Simulation summary

ScGaN2 [Pmmn] was studied in PBEsol, where its frequency of the lowest Γ-point optical mode (negative values denote imaginary frequencies) equals 55.46 cm⁻¹. Within WC, CsAg2I3 [Immm] is found to have a hole conductivity effective mass (directional harmonic mean) of 0.543 m0.